When a sheet of GeSe (biaxial strain ε∥ = +2%) is calculated with GGA-PBEsol, the mean nearest-neighbour distance is 2.498 Å, the out-of-plane distance between the outermost atoms is 2.602 Å, the d_min(Ge–first shell) is 2.498 Å and the largest Ge–ligand distance in the first coordination shell is 2.679 Å. We ran GGA-PBE on NaBiTi2O6 (sodium bismuth titanium oxide) (space group R3) (4 GPa) (remark: doubtful: it includes the strain energy of another functional's geometry) and found that its enthalpy difference with respect to the P4mm structure is -16.62 meV atom⁻¹. We ran rigid-ion Morse (force field) on spinel Sc2ZnO4 and found that its average volume per atom is 12 A^3/atom. When Pd2GeSi (space group P21) is calculated with DFT-LDA (remark: doubtful: it includes the strain energy of another functional's geometry), the E_form is -0.4 eV/atom. We ran PET-OMat-S (machine-learned potential) on FeCo3 intermetallic (space group P4/mmm) and found that its E_form is 0.0 eV/atom. When Sr2SbF (space group P4/mmm) is calculated with GGA-PBE, the computed smallest valence-to-conduction band gap at the same k-point is 0.215 eV. When PdAs2 (palladium arsenide) (space group I4/mmm) ((001) biaxial strain, ε = -1.2%) is calculated with vdW-DF-cx, the lowest optical phonon frequency at Γ (imaginary shown as negative) is 38.02 cm-1. When BaAl4 intermetallic (space group I4/mmm) (2 GPa) is calculated with optB86b-vdW, the N(E) within ~0.2 eV of EF is 0.261 states/eV per atom.